r²SCAN+rVV10 predicts that a surface Ir atom (bonded to 9 Ir, and to Cl of the adsorbate; level with the adsorbate-free surface's top heavy atom; one of 3 alike) beside reacted HCl (split into Cl (on Ir) and H (on Ir)) on clean Ir(111) (coverage 0.98 per nm²) (remark: other products may be lower) has a shortest Ir–Ir bond length of 2.63 Å, a longest Ir-Ir bond distance of 2.80 Å and an Ir–Cl(ads) bond length of 2.48 Å.